At the r2SCAN level, Pr₂Co₂B₂Cl in I4/mmm (remark: 4f moments left out) shows a total magnetic moment per atom of 0.00 μ_B/atom.